LiYScIr (space group F-43m), temperature: 1600 | PET-MAD, by classical dynamics at 300 K | linear thermal expansion at 300 K in dynamics under a universal potential: 13.4 10⁻⁶/K
ScSCl (space group Pmmn) | DFT (PBE) | net moment: 0.0 μB/atom